Within PBEsol ΔSCF on HSE06 geometries, a Si atom (bonded to 1 H at 1.67 Å and 4 Si at 2.35 to 2.54 Å; bonded to the added H; 8.8 Å into the Si from the interface) at interstitial H (charge -1; 7.9 Å into the Si from the interface) in a stack of Si4O5N2 on (001) silicon (remark: atoms' shifts narrowly missed their lab check; one small model of the interface; the frozen core made Si's shifts 12% too large in test molecules) is found to have a Si 2p binding energy shift with respect to the same atom without the defect of -0.45 eV, an initial-state part of the defect-induced Si 2p BE shift (same atom, with vs. without the defect) of -0.46 eV and a final-state component of the Si 2p CLS vs. the same atom in the defect-free cell of 0.01 eV.

The (B_Ge–V_Si) defect complex in zincblende SiGe [F-43m] (an ordered alloy, charge +1, atom: Si with 1 B at 2.03 Å and 3 Ge at 2.43 to 2.44 Å, 2.0 Å from the defect) was studied in r2SCAN ΔSCF (remark: such values missed their lab check; one k-point can split like atoms by about 0.3 eV; the frozen core may make Si's shifts 10 to 20% too large), where its change in silicon 2p binding energy from its perfect-crystal value equals 0.13 eV, its initial-state term of ΔEB(Si 2p) (defective minus perfect crystal) equals 0.08 eV and its core-hole screening component of the silicon 2p XPS chemical shift vs. the defect-free crystal equals 0.05 eV.

Within r2SCAN ΔSCF on HSE06 geometries, a Si atom (bonded to 3 O at 1.61 to 1.66 Å and 1 Si at 2.55 Å; 1.4 Å from the defect's centre; 2.8 Å into the amorphous SiO2 from the interface) at an O vacancy (charge 0; 3.8 Å into the amorphous SiO2 from the interface) in a stack of SiO2 on (111) silicon (remark: atoms' shifts narrowly missed their lab check; one small model of the interface; the frozen core made Si's shifts 12% too large in test molecules) is found to have a Si 2p binding energy shift with respect to the same atom without the defect of -0.59 eV.

Within PBEsol ΔSCF on HSE06 geometries, a Si atom (bonded to 3 O at 1.68 to 1.70 Å and 1 Hf at 2.75 Å; 1.8 Å from the defect's centre; 0.7 Å into the amorphous SiO2 from the interface) at an O vacancy (charge -1; spin moment 1 μB; 0.5 Å into the monoclinic HfO2 from the interface) in a stack of m-HfO2(001)/a-SiO2 heterostructure (remark: atoms' shifts narrowly missed their lab check; one small model of the interface; the mean of any spin-split line; the frozen core made Si's shifts 12% too large in test molecules) is found to have a core-level shift (CLS) of Si 2p from its mean binding energy inside the pristine (defect-free) amorphous SiO2 of -2.49 eV.

Within r2SCAN ΔSCF, the (B_C–F_i) defect complex in 4H-SiC (4H polytype, charge 0, on the C site with 4 Si at 1.89 Å, atom: Si with 1 F at 1.63 Å and 3 C at 1.83 to 1.85 Å, 1.6 Å from the defect) (remark: such values missed their lab check; the frozen core may make Si's shifts 10 to 20% too large) is found to have a Si 2p binding energy shift with respect to the corresponding site in the pristine bulk of 1.02 eV, a Si 2p XPS chemical shift vs. the mean of all silicon sites in the defect-free crystal of 1.01 eV, a Si 2p BE shift due to initial-state effects, relative to the same lattice site in the pristine bulk of 0.89 eV and a final-state contribution to the Si 2p core-level shift relative to the same site in the perfect crystal of 0.13 eV.

Within HSE06 ΔSCF on r2SCAN geometries, Pt on Si's site next to S on Si's site in diamond cubic Si [Fd-3m] (charge +2, atom: Si with 3 Si at 2.34 to 2.36 Å and 1 S at 2.35 Å, 2.4 Å from the defect) (remark: such values missed their lab check; one k-point can split like atoms by about 0.3 eV; the frozen core may make Si's shifts 10 to 20% too large) is found to have a change in silicon 2p binding energy from its perfect-crystal value of 1.52 eV.

Mg on Hf's site next to Si on Hf's site in monoclinic HfO2 [P21/c] (charge -2, atom: Si with 4 O at 1.64 to 1.70 Å, part of the defect) was studied in HSE06 ΔSCF on r2SCAN geometries (remark: such values missed their lab check; the frozen core may make Si's shifts 10 to 20% too large), where its Si 2p core-level shift with respect to Si_Hf in the 0 charge state equals -0.73 eV.

Interstitial Pt in β-Si3N4 [P63/m] (charge -2, atom: Si with 4 N at 1.77 to 1.85 Å and 1 Pt at 2.47 Å, 2.5 Å from the defect) was studied in PBEsol ΔSCF on r2SCAN geometries (remark: such values missed their lab check; the frozen core may make Si's shifts 10 to 20% too large), where its change in silicon 2p binding energy from its perfect-crystal value equals -1.24 eV.

Within LAK ΔSCF on r2SCAN geometries, a Si atom (bonded to 4 O at 1.63 to 1.67 Å; 2.3 Å from the defect's centre; 3.5 Å into the amorphous SiO2 from the electrode's outer plane) at interstitial H (2.3 Å into the amorphous SiO2 from the electrode's outer plane) in a stack of a-HfO2 and a-SiO2 between two TiN(001) electrodes (+1.7 O/nm²) (remark: atoms' shifts narrowly missed their lab check; one small model of the interface; the shift's zero is unsure by a few tenths of an eV; the frozen core made Si's shifts 12% too large in test molecules) is found to have a Si 2p binding energy minus its average over sites 3 to 5.5 Å from the metal in amorphous SiO2 without the defect of 0.75 eV.

The (C_O–H_i) defect complex in low quartz (SiO2) (charge +1, atom: Si with 3 O at 1.59 to 1.61 Å and 1 C at 1.87 Å, 1.9 Å from the defect) was studied in r2SCAN ΔSCF (remark: such values missed their lab check; the frozen core may make Si's shifts 10 to 20% too large; less sure, as charge may have moved towards the hole), where its change in silicon 2p binding energy from its perfect-crystal value equals 0.74 eV and its core-hole screening component of the silicon 2p XPS chemical shift vs. the defect-free crystal equals -0.34 eV.

Within PBEsol ΔSCF on HSE06 geometries, a Si atom (bonded to 1 O at 1.59 Å and 3 N at 1.67 to 1.93 Å; 0.0 Å from the defect's centre; 1.9 Å into the amorphous Si3N4 from the interface) at a Si dangling bond (backed by two N and one O) (charge +1; 1.9 Å into the amorphous Si3N4 from the interface) in a stack of SiO2/Si3N4 (remark: atoms' shifts narrowly missed their lab check; one small model of the interface; the frozen core made Si's shifts 12% too large in test molecules) is found to have a Si 2p binding energy shift with respect to the same atom without the defect of 1.36 eV, an initial-state part of the defect-induced Si 2p BE shift (same atom, with vs. without the defect) of 1.57 eV and a final-state component of the Si 2p CLS vs. the same atom in the defect-free cell of -0.21 eV.

A Si atom (bonded to 1 H at 1.47 Å and 3 C at 1.88 to 1.89 Å; 0.8 Å into the 4H-SiC from the interface at the Si face (0001) of 4H-SiC) in a stack of model 2 of the polar SiO2/4H-SiC interfaces was studied in r2SCAN ΔSCF on HSE06 geometries (remark: atoms' shifts narrowly missed their lab check; one small model of the interface; the frozen core made Si's shifts 12% too large in test molecules), where its Si 2p core-electron binding energy shift (ΔCEBE), with the 4H-SiC interior average set to zero equals -0.23 eV.